When VW4S6Se4 [P3m1] is calculated with PBEsol+DMFT, the calculated band gap is 0.0 eV. When InBi2 [P6/mmm] is calculated with GGA-PBEsol, the calculated band gap is 0.0 eV. When C26H18N4Ni [Cmc2_1] (at 1 GPa) is calculated with r2SCAN+rVV10, the calculated band gap is 1.4 eV. We ran HSE on Au2InAsSe4 [I-4] and found that its calculated band gap is 0.8 eV.